Calculated properties

Calculations on CoNiP (P4/nmm) (-1.5% biaxial strain in the (100) plane) with WC yield an elastic strain energy of 5.572 meV atom⁻¹ and a direction-averaged in-plane stress σ_ip (positive for tension) of -5.608 GPa.
Calculations on La2IrO5 (I4/m) (-1.6% biaxial strain in the (100) plane) with MACE-MPA-0 (machine-learned potential) yield an elastic strain energy of 4.612 meV atom⁻¹ and a direction-averaged in-plane stress σ_ip (positive for tension) of -3.146 GPa.
Calculations on In3AlP2Sb2 (P3m1, #156) (+0.5% biaxial strain in the (10-10) plane) with LAK yield an elastic strain energy of 0.252 meV atom⁻¹ and a direction-averaged in-plane stress σ_ip (positive for tension) of 0.449 GPa.
Calculations on ScPt2Ga7 (I4/mmm, #139) (+1.2% biaxial strain in the (110) plane) with r²SCAN (remark: doubtful) yield an elastic strain energy of 2.244 meV atom⁻¹.
Calculations on La2CoNiCu2Si4 (P4mm, #99) (+1.5% biaxial strain in the (110) plane) with PET-OMat-S (machine-learned potential) yield an elastic strain energy of 3.712 meV atom⁻¹ and a direction-averaged in-plane stress σ_ip (positive for tension) of 2.382 GPa.
With GGA-PBEsol, we obtain for diiron silicide (P-3m1, #164) (-0.8% uniaxial strain along [0001]) an elastic strain energy of 0.860 meV atom⁻¹ and a stress along the uniaxial loading direction (positive for tension) of -3.367 GPa.
With GGA-PBEsol, we obtain for AuAgS4 (P2/c, #13) (+1% biaxial strain in the (001) plane) an elastic strain energy of 0.858 meV atom⁻¹ and a direction-averaged in-plane stress σ_ip (positive for tension) of 0.761 GPa.
With MACE-MPA-0 (machine-learned potential), we obtain for Hf5Bi4 (I4/m, #87) (+1.6% biaxial strain in the (001) plane, other dimensions held) an elastic strain energy of 5.145 meV atom⁻¹ and a direction-averaged in-plane stress σ_ip (positive for tension) of 1.884 GPa.